Calculated properties

crystal; system; theory; remark; initial-state chemical shift of the O 1s binding energy from its mean in the defect-free film [eV]; change in the atom's initial-state O 1s binding energy on introducing the defect [eV]
amorphous In-Ga-Zn-O (In:Ga:Zn = 3:2:1); "O atom (bonded to 3 In and 1 Ga; 2.60 Å from the defect) at an O vacancy holding one H (charge +1; as H on metal; the missing O was bonded to 1 In, 2 Ga and 1 Zn; nearest metals Ga at 1.8 Å, In at 2.0 Å, Ga at 2.6 Å, Zn at 3.1 Å and Ga at 3.2 Å)"; DFT (r2SCAN); "not checked against measurements; a learned potential made the glass; without the cell's charged background, about 0.2 eV higher per unit of positive charge; with the core hole its sign may differ"; 0.61; 0.07
Ga-Zn-O in the amorphous phase (Ga:Zn at. ratio 1:5); "O atom (bonded to 1 Ga and 3 Zn; 3.46 Å from the defect) at interstitial H (charge +1; as a hydroxyl; nearest metals Zn at 2.4 Å, Ga at 2.5 Å, Zn at 2.6 Å, Zn at 2.6 Å and Zn at 2.8 Å)"; DFT (r2SCAN); "not checked against measurements; a learned potential made the glass; includes a lasting rearrangement of the glass; without the cell's charged background, about 0.2 eV higher per unit of positive charge; with the core hole its sign may differ"; 0.09; 0.05
low-density a-InGaZnO₄ (ρ = 5.24 g/cm³); "O atom (bonded to 1 In, 1 Ga and 2 Zn; 2.95 Å from the defect) at an O vacancy (charge +2; the missing O was bonded to 1 In, 1 Ga and 1 Zn; nearest metals Ga at 2.4 Å, In at 2.5 Å, Zn at 2.6 Å, Ga at 2.8 Å and Zn at 3.3 Å)"; DFT (r2SCAN); "not checked against measurements; a learned potential made the glass; without the cell's charged background, about 0.2 eV higher per unit of positive charge; with the core hole its sign may differ"; 0.54; 0.36
amorphous In-Zn oxide (In:Zn = 1:2); "O atom (bonded to 1 In and 3 Zn; 3.23 Å from the defect) at interstitial H (charge -1; as H on metal; nearest metals Zn at 1.6 Å, In at 1.9 Å, Zn at 2.1 Å, Zn at 2.6 Å and Zn at 3.2 Å)"; DFT (r2SCAN); "not checked against measurements; a learned potential made the glass; usually not the lowest form at this charge; without the cell's charged background, about 0.2 eV higher per unit of positive charge; with the core hole its sign may differ"; -0.04; -0.10
amorphous In-Ga oxide (In:Ga = 2:1); "O atom (bonded to 2 In and 1 Ga; 2.99 Å from the defect) at interstitial H (charge -1; as a hydroxyl; nearest metals Ga at 2.6 Å, In at 2.7 Å, In at 2.7 Å, In at 2.8 Å and Ga at 3.0 Å)"; DFT (r2SCAN); "not checked against measurements; a learned potential made the glass; it may ionize in a larger cell; metals trap two of the electrons, and in HSE06 such forms are almost never as stable as charge +1; without the cell's charged background, about 0.2 eV higher per unit of positive charge; with the core hole its sign may differ"; -0.09; -0.04
amorphous In-Ga-Zn-O (In:Ga:Zn = 5:1:3); "O atom (bonded to 2 In and 1 Zn; 2.91 Å from the defect) at an O vacancy holding two H (charge 0; as two H on metals; the missing O was bonded to 2 In, 1 Ga and 1 Zn; nearest metals Zn at 2.1 Å, Ga at 2.1 Å, In at 2.2 Å, In at 2.3 Å and In at 3.4 Å)"; DFT (r2SCAN); "not checked against measurements; a learned potential made the glass; with the core hole its sign may differ"; -0.45; 0.00
In-Ga-O in the amorphous phase (In:Ga at. ratio 1:5); "O atom (bonded to 1 In and 2 Ga; 3.31 Å from the defect) at an O vacancy (charge 0; the missing O was bonded to 3 Ga; nearest metals Ga at 1.5 Å, Ga at 1.7 Å, Ga at 1.9 Å, Ga at 3.6 Å and Ga at 3.6 Å)"; DFT (r2SCAN); "not checked against measurements; a learned potential made the glass; with the core hole its sign may differ"; 0.22; 0.27
amorphous In-Ga-Zn oxide (In:Ga:Zn = 1:2:1); "O atom (bonded to 1 Ga and 2 Zn; to 1 In, 1 Ga and 2 Zn without the defect; 3.47 Å from the defect) at interstitial H (charge -1; as a hydroxyl; nearest metals In at 2.5 Å, Zn at 2.6 Å, In at 2.7 Å, In at 2.7 Å and Zn at 2.8 Å)"; DFT (r2SCAN); "not checked against measurements; a learned potential made the glass; it may ionize in a larger cell; metals trap two of the electrons, and in HSE06 such forms are almost never as stable as charge +1; includes a lasting rearrangement of the glass; without the cell's charged background, about 0.2 eV higher per unit of positive charge; with the core hole its sign may differ"; -0.42; -0.86
In-Zn-O in the amorphous phase (In:Zn at. ratio 1:5); "O atom (of a hydroxyl; neighbours Zn at 2.03 Å (which has 4 O), In at 2.24 Å (6 O), In at 2.26 Å (5 O); H at 1.011 Å; 1.01 Å from the defect) at interstitial H (charge +1; as a hydroxyl; nearest metals Zn at 2.3 Å, Zn at 2.4 Å, In at 2.5 Å, In at 2.7 Å and Zn at 2.9 Å)"; DFT (r2SCAN); "not checked against measurements; a learned potential made the glass; without the cell's charged background, about 0.2 eV higher per unit of positive charge; with the core hole its sign may differ"; 0.60; 0.79
amorphous In-Ga-Zn oxide (In:Ga:Zn = 2:3:1); "O atom (of a hydroxyl; neighbours Ga at 2.00 Å (which has 5 O), In at 2.14 Å (6 O); H at 1.022 Å; 1.02 Å from the defect) at interstitial H (charge -1; as a hydroxyl; nearest metals In at 2.3 Å, Ga at 2.5 Å, Ga at 2.6 Å, Ga at 2.7 Å and Zn at 3.0 Å)"; DFT (r2SCAN); "not checked against measurements; a learned potential made the glass; metals trap two of the electrons, and in HSE06 such forms are almost never as stable as charge +1; includes a lasting rearrangement of the glass; without the cell's charged background, about 0.2 eV higher per unit of positive charge; with the core hole its sign may differ"; -0.39; 0.41
Ga-Zn-O in the amorphous phase (Ga:Zn at. ratio 1:2); "O atom (bonded to 1 Ga and 3 Zn; 2.97 Å from the defect) at an O vacancy (charge +2; the missing O was bonded to 1 Ga and 2 Zn; nearest metals Zn at 1.8 Å, Ga at 1.9 Å, Zn at 2.2 Å, Ga at 3.1 Å and Zn at 3.4 Å)"; DFT (r2SCAN); "not checked against measurements; a learned potential made the glass; includes a lasting rearrangement of the glass; without the cell's charged background, about 0.2 eV higher per unit of positive charge; with the core hole its sign may differ"; 0.29; -0.10
amorphous In-Ga-Zn-O (In:Ga:Zn = 4:1:1); "O atom (bonded to 4 In; 3.37 Å from the defect) at an O vacancy with one H 2.9 Å away (charge -1; as H on metal; the missing O was bonded to 3 In and 1 Zn; the metals nearest to the vacant site are In at 1.9 Å, In at 2.1 Å, Zn at 2.2 Å, In at 2.2 Å and In at 3.6 Å)"; DFT (r2SCAN); "not checked against measurements; a learned potential made the glass; it may ionize in a larger cell; metals trap two of the electrons, and in HSE06 such forms are almost never as stable as charge +1; without the cell's charged background, about 0.2 eV higher per unit of positive charge; with the core hole its sign may differ"; 0.25; -0.19